Calculated properties

Formula  Symmetry  System  Functional  Remark  Average electron effective mass [m_e]
rhombohedral KNaSb2O6  R3  -  r²SCAN  -  0.43
Al4As3P  P-43m  -  LAK  -  0.33
tetragonal Cd2TeS  P-4m2  -  GGA-PBE  -  0.06
rhombohedral Y2InAlO6  R3  -  LDA  -  0.42
orthorhombic Ga4Sc3AlP8  Fmm2  -  GGA-PBEsol  -  0.73
ZnCdHg2S4  P-42m  -  optB88-vdW  doubtful: the gap is so narrow that the bands may be inverted  0.04
W2MoS4Se2  -  sheet  GGA-PBEsol  -  0.44
monoclinic K2Na3Ag3Se4  Cm  -  GGA-PBE  -  0.25
monoclinic Na2AgAl3O6  C2/m  -  GGA-PBEsol  -  0.37
triclinic NaAgP4Bi2Se12  P1  -  GGA-PBE  doubtful  1.01
In3AlO6  Cm  -  GGA-PBE  -  0.19
ZrSSe  P3m1  sheet, 2 layers  GLLB-SC  -  0.46